Calculated properties

We ran GGA-PBEsol on In₃Hg₂CdSb₃O₃ in Cm, No. 8 and found that its formation energy per atom is -0.3 eV atom⁻¹. When AlIn₄N₄Sb in R3m, No. 160 is calculated with optB88-vdW, the volume is 19 Å3/atom. We ran r²SCAN on Tl₂MgCaCl₆ in R3̄, No. 148 and found that its me* is 0.60 m_e. When BaFe2PAs in I4mm (-0.75% uniaxial strain along [100]) is calculated with r²SCAN+rVV10, the volume is 18 Å3/atom.